We ran B3LYP-D4/C-PCM on the ZnSe model cluster Zn(OH)(H2O)2-SeH at the first transition state of its zinc–selenium bond cleavage by HCl in aqueous medium (3 further explicit waters, etchant at 1 mol/L, its parts already together, a path on which the metal first binds the new group; at this point: Zn-Cl forms) and found that its Zn-Se distance (bond to the leaving group) is 2.390 Å, its magnitude of the imaginary frequency is 66 cm-1, its Zn-Cl distance (forming bond) is 2.986 Å and its angle between the forming bond and the bond to the leaving group is 89 degrees.
We ran B3LYP-D4/C-PCM on the first transition state in the aqueous oxidation of the Zn-Se bond of Zn(OH)(H2O)2-SeH (a cluster model of ZnSe) by H2O2 (3 further explicit waters, etchant at 1 mol/L, multistep oxidation; at this point: Zn-O forms) and found that its Zn-Se distance (bond to the leaving group) is 2.390 Å, its magnitude of the imaginary frequency is 81 cm-1, its Zn-O distance (forming bond) is 2.960 Å and its angle between the forming bond and the bond to the leaving group is 86 degrees.